First-principles data

With LDA, we obtain for cubic perovskite rubidium calcium hydride a lowest zone-center optical phonon frequency (negative if imaginary) of 108.3 cm⁻¹.

With SevenNet-l3i5 (machine-learned potential), we obtain for Zn2AlBiO6 (space group R3) a lowest zone-center optical phonon frequency (negative if imaginary) of 96.84 cm⁻¹.

Calculations on Al₂Se₄Te (space group I4/m) ([110] axis strained uniaxially by -2%) with SOGGA yield a strain energy per atom of 1.527 meV/atom and a longitudinal stress in uniaxial tension (+) or compression (−) of -0.972 GPa.

Calculations on B19 VPt (space group Pmma) with MS-B86bl yield a near-Fermi-level density of states (DOS, window half-width ≈ 0.2 eV) of 0.920 states/eV per atom and a mean carrier speed at the Fermi energy of 3.412 10⁵ m/s.

With optB88-vdW, we obtain for AlHfIn₂ (space group I4̄m2) a volume per atom of 21 Å3/atom.

Calculations on Hf2Au3Li (space group P4mm) with GGA-PBEsol yield a lowest zone-center optical phonon frequency (negative if imaginary) of 53.97 cm⁻¹.

Calculations on CaO₆Pb₂Pt (space group Cmmm) (under uniaxial strain of +4.5% in the [100] direction, other dimensions fixed) with LDA yield a strain energy per atom of 18.62 meV/atom and a longitudinal stress in uniaxial tension (+) or compression (−) of 8.976 GPa.

With GGA-PBEsol, we obtain for CuSnTa (space group P6₃/mmc) a near-Fermi-level density of states (DOS, window half-width ≈ 0.2 eV) of 0.810 states/eV per atom.